Simulation summary

Task: estimate the PBEsol result for the (21-31) twin in hcp Ru with Ta atoms at the boundary (1.07 solute atoms/nm²) (remark: the same calculation in r2SCAN missed its lab check).
Answer: segregation energy from its most stable site in bulk Ru (negative if bound) (most stable site) -0.64 eV